Computed values

DFT-HSE06 gives SiBCP [R3m] a calculated electronic band gap of 1.61 eV.